When tetragonal LaPdGaN [P4/nmm] is calculated with HSE, the lowest optical phonon frequency at Γ (imaginary shown as negative) is 87.06 cm⁻¹.
We ran r²SCAN+D3(BJ)-ATM on orthorhombic Sr4SbCl5 [Immm] and found that its lowest optical phonon frequency at Γ (imaginary shown as negative) is 49.83 cm⁻¹, its relative permittivity ε_r (electronic contribution, averaged over directions) is 3.665 and its directionally averaged long-wavelength refractive index is 1.914.
We ran HSE on Pb5CdS5Se [P3m1] (-1% uniaxial strain along [0001]) and found that its unit-cell parameter a is 4.199 Å, its c-axis length is 20.29 Å, its ρ is 7.437 g/cm³, its mean NN distance is 2.931 Å, its min. S–1NN distance is 2.801 Å and its longest S bond length in the first coordination shell is 2.990 Å.
When beta-magnesium silver antimonide is calculated with r²SCAN, the unit-cell parameter a is 4.396 Å, the c-axis length is 6.889 Å, the ρ is 6.334 g/cm³ and the mean NN distance is 2.890 Å.
We ran HISS on tetragonal Pt2CuAl [I4/mmm] (remark: without LO-TO splitting) and found that its highest-frequency Γ mode without LO–TO splitting is 279 cm⁻¹.
We ran GGA-PBEsol on wurtzite-kesterite copper zinc silicon sulfide (+2% axial strain in the [100] direction) (remark: without LO-TO splitting) and found that its highest-frequency Γ mode without LO–TO splitting is 497 cm⁻¹.
When rhombohedral Al7P3Bi2Sb2 [R3m] is calculated with r²SCAN, the volume is 26 Å^3/atom.
We ran WC on Mg4RhAu [P4/mmm] and found that its lowest optical phonon frequency at Γ (imaginary shown as negative) is 60.88 cm⁻¹.
When rhombohedral TiV3O6 [R3] is calculated with HISS, the computed electronic band gap is 2.1 eV.
We ran r²SCAN on tetragonal SrLaS2F [P4/nmm] and found that its m_e* is 0.48 m_e.
We ran PET-OMat-S (machine-learned potential) on tetragonal MgLaRu2Ge2 [P4mm] and found that its E_f is -0.5 eV atom⁻¹.
When monoclinic Mg3ZnO4 [C2/m] (P = 6 GPa) is calculated with GGA-PBEsol, the lowest optical phonon frequency at Γ (imaginary shown as negative) is 164.2 cm⁻¹, the average κ_L at 300 K is 17.82 W/m·K and the isotopically pure lattice thermal conductivity κ_pure at 300 K, averaged over x, y and z is 18.74 W/m·K.